At the rSCAN level, ordered PbS0.5Se0.5 (Amm2) (remark: doubtful) shows an average electron effective mass of 0.17 m_e.